According to transition-state theory on rev-vdW-DF2//r²SCAN+rVV10, the reaction Hf(NMe2)4 → Hf(NMe2)3* + NMe2* (Hf(NMe2)4 = tetrakis(dimethylamido)hafnium) at a full inhibitor layer of aniline (bound by aniline + OH* → C6H6N* + H2O; 4.2 per nm²), less one molecule per cell, on native copper oxide modeled as Cu$_{2}$O(100) with 5.6 bridging OH nm⁻² (1.43 nm² supercell, gas pressure 10 Pa) (remark: not checked against measurements; from a constrained structure, not a true saddle; the top may be a constrained point on the way into the layer; with estimated vibrations) has a log10 of the rate constant of the reaction from the adsorbed state in s⁻¹ (250 °C) of -13.8. At the transition-state theory on HSE06-D3(BJ)//r²SCAN+rVV10 level, the reaction N-[C6H12BO2]* + MoO2Cl2 → N-MoOCl2(O[C6H12BO2])* at a full inhibitor layer of pinacolborane (bound by HBpin + H* → BC6H12O2* + H2; 1.7 per nm²) on amorphous Si$_{3}$N$_{4}$ with 4.3×10¹⁴ cm⁻² NH$_{2}$ and 4.3×10¹⁴ cm⁻² NH (1.16 nm² supercell, gas pressure 10 Pa) (remark: not checked against measurements; its edge-sharing tetrahedra may be unusually reactive; one patch of a glass that a learned potential made; the slab has a lower form; with estimated vibrations) shows a log10 of the rate constant of the reaction from the adsorbed state in s⁻¹ (400 °C) of 0.2. At the transition-state theory on optB88-vdW//r²SCAN+rVV10 level, the reaction O-H* + CCTBA → O-Co2(CO)6(C6H10·H)* (CCTBA = dicobalt hexacarbonyl tert-butylacetylene) on amorphous SiO2 with 4.1 OH per nm² (1.45 nm² cell, gas at 10 Pa) (remark: r2SCAN+rVV10 missed its lab check on sticking probabilities; one patch of a glass that a learned potential made; the adsorbed and transition states count from slightly different forms of the surface; the reference surface relaxed to a lower form; the slab has a lower form; with estimated vibrations) shows a log10 of the rate constant of the reaction from the adsorbed state in s⁻¹ (250 °C) of -0.8. At the transition-state theory on ωB97M-V//r²SCAN+rVV10 level, the reaction O-H* + Ru(EtCp)2 → O-Ru(EtCp)* + EtCpH (Ru(EtCp)2 = bis(ethylcyclopentadienyl)ruthenium) at a full inhibitor layer of ethanol (bound by EtOH + OH* → C2H5O* + H2O; 5.9 per nm²) on a-HfO$_{2}$ with an OH site density of 6.7 sites/nm² (1.19 nm² supercell, gas pressure 10 Pa) (remark: not checked against measurements; from a constrained structure, not a true saddle; one patch of a glass that a learned potential made; with estimated vibrations) shows a log10 of the rate constant of the reaction from the adsorbed state in s⁻¹ (250 °C) of -54.9. At the transition-state theory on optB88-vdW//r²SCAN+rVV10 level, the reaction Hf(NEtMe)4 → Hf(NEtMe)3* + NEtMe* (Hf(NEtMe)4 = tetrakis(ethylmethylamido)hafnium) on a-Al$_{2}$O$_{3}$ with an OH site density of 7.2 sites/nm² (2.22 nm² supercell, gas pressure 10 Pa) (remark: r2SCAN+rVV10 missed its lab check on sticking probabilities; includes a surface proton's move; one patch of a glass that a learned potential made; the slab has a lower form; with estimated vibrations) shows a log10 of the rate constant of the reaction from the adsorbed state in s⁻¹ (250 °C) of 5.1. At the transition-state theory on optB88-vdW//r²SCAN+rVV10 level, the reaction Ru(EtCp)2 → Ru(EtCp)* + EtCp* (Ru(EtCp)2 = bis(ethylcyclopentadienyl)ruthenium) at a full inhibitor layer of butanethiol (bound by BuSH → C4H9* + S* + ½ H2; 2.7 per nm²) on bare W(110) surface (1.48 nm² supercell, gas pressure 10 Pa) (remark: not checked against measurements; a structure isn't fully relaxed; from a constrained structure, not a true saddle; the inhibitors move aside, over an unknown barrier; with estimated vibrations) shows a log10 of the rate constant of the reaction from the adsorbed state in s⁻¹ (250 °C) of -25.9. At the transition-state theory on rev-vdW-DF2//r²SCAN+rVV10 level, the reaction Si-H* + Mo(MeCp)(CO)2(NO) → Si-Mo(CO)2(NO)* + MeCpH (Mo(MeCp)(CO)2(NO) = dicarbonyl(methylcyclopentadienyl)(nitrosyl)molybdenum) on Si(100)-(2×1) with H-Si-Si-H surface dimers (one H per dimer atom) (1.18 nm² supercell, gas pressure 10 Pa) (remark: this method missed its lab check on sticking probabilities; with estimated vibrations) shows a log10 of the rate constant of the reaction from the adsorbed state in s⁻¹ (250 °C) of -6.6. At the transition-state theory on rev-vdW-DF2//r²SCAN+rVV10 level, the reaction [C5HF6O2]* + Ru(EtCp)2 → EtCp* + [C5HF6O2]Ru(EtCp)* (Ru(EtCp)2 = bis(ethylcyclopentadienyl)ruthenium) at a full inhibitor layer of hexafluoroacetylacetone (enol) (bound by Hhfac → C5HO2F6* + ½ H2; 2.8 per nm²) on bare TiN(100) (1.78 nm² cell, gas at 10 Pa) (remark: not checked against measurements; from a constrained structure, not a true saddle; its electronic state is in doubt; with estimated vibrations) shows a log10 of the rate constant of the reaction from the adsorbed state in s⁻¹ (250 °C) of -71.1. According to transition-state theory on optB88-vdW//r²SCAN+rVV10, the reaction [C4H9S]* + Hf(NO3)4 → NO3* + [C4H9S]Hf(NO3)3 at a full inhibitor layer of butanethiol (bound by BuSH → C4H9S* + ½ H2; 5.7 per nm²), less one molecule per cell, on bare Ru(0001) (1.57 nm² cell, gas at 10 Pa) (remark: not checked against measurements; from a constrained structure, not a true saddle; the adsorbed precursor is ionized, so this holds only at about one per cell; the top may be a constrained point on the way into the layer; with estimated vibrations) has a log10 of the rate constant of the reaction from the adsorbed state in s⁻¹ (250 °C) of 2.2. According to transition-state theory on rev-vdW-DF2//r²SCAN+rVV10, the reaction [C6H6N]* + MoCl5 → Cl* + [C6H6N]MoCl4* at a full inhibitor layer of aniline (bound by aniline + OH* → C6H6N* + H2O; 2.3 per nm²) on hydroxylated m-ZrO$_{2}$($\bar{1}$11) surface (4.5 bridging OH/nm²) (1.33 nm² supercell, gas pressure 10 Pa) (remark: not checked against measurements; from a constrained structure, not a true saddle; with estimated vibrations) has a log10 of the rate constant of the reaction from the adsorbed state in s⁻¹ (400 °C) of 8.8. At the transition-state theory on optB88-vdW//r²SCAN+rVV10 level, the reaction O-[C6H11]* + Hf(NMe2)4 → O-Hf(NMe2)3* + [C6H11]NMe2 (Hf(NMe2)4 = tetrakis(dimethylamido)hafnium) at a full inhibitor layer of 3-hexyne (bound by hexyne + H* → C6H11*; 2.7 per nm²), less one molecule per cell, on a-TiO$_{2}$ with an OH site density of 4.1 sites/nm² (1.46 nm² supercell, gas pressure 10 Pa) (remark: not checked against measurements; one patch of a glass that a learned potential made; with estimated vibrations) shows a log10 of the rate constant of the reaction from the adsorbed state in s⁻¹ (250 °C) of 4.0. At the transition-state theory on rev-vdW-DF2//r²SCAN+rVV10 level, the reaction [C2H3O2]* + MoCl5 → Cl* + [C2H3O2]MoCl4* at a full inhibitor layer of acetic acid (bound by AcOH → C2H3O2* + ½ H2; 6.7 per nm²) on bare Cu(111) (1.48 nm² cell, gas at 10 Pa) (remark: not checked against measurements; a higher saddle may lie on the way; an unconfirmed saddle; the adsorbed precursor is ionized, so this holds only at about one per cell; with estimated vibrations) shows a log10 of the rate constant of the reaction from the adsorbed state in s⁻¹ (400 °C) of 3.1.